Calculated properties

| Formula | Symmetry | System | Method | Remark | Net magnetic moment [μB per atom] |
|---|---|---|---|---|---|
| Ir2Fe | C2/m | - | r²SCAN | not the ground state | 1.1 |
| wolframite-type nickel tungsten oxide | - | - | r2SCAN+rVV10 | not the ground state | 0.3 |
| ordered MnCoSi0.5Ge0.5(11-20) surface | P-6m2 | film thickness 7.9 Å | LDA | - | 0.9 |
| CoCu2Sr2O2S2(100) surface | I4/mmm | film thickness 5.7 Å | HSE12 | - | 0.3 |
| Mn6MoTi5(001) surface | Immm | film thickness 6.2 Å | r²SCAN | doubtful | 0.8 |
| Ir4FeRu4(110) surface | I4/mmm | film thickness 11.3 Å | r2SCAN+rVV10 | - | 0.3 |
| MnMgRbCl6(100) surface | C2 | film thickness 13.0 Å | r²SCAN | - | 0.4 |
| ordered ScZr0.75Ti0.25Co2 | Pm-3m | - | GGA-PBEsol | doubtful | 0.1 |